{"formula": "MgBr2·9H2O", "sg": "C2/c, no. 15", "xc": "HSE06", "theoretical minimum direct band gap [eV]": 5.85, "theoretical band gap with SOC [eV]": 5.76}
{"formula": "RbNi2S3", "sg": "R-3m", "xc": "HSE06", "theoretical minimum direct band gap [eV]": 1.50, "theoretical band gap with SOC [eV]": 1.39}